Formula & Space group & Functional & E_above_hull [meV/atom] & Atomization energy per atom [eV/atom] & Crystallographic density D$_x$ [g cm⁻³] \\
\hline
Cs$_2$CeGdS$_4$ & No. 164 & r2SCAN+rVV10 & 5 & 4.94 & 4.74 \\